- rhombohedral Sc2SbS in R-3m, rhombohedral: HSE12s density of states within about 0.4 eV of the Fermi level 0.356 states/eV per atom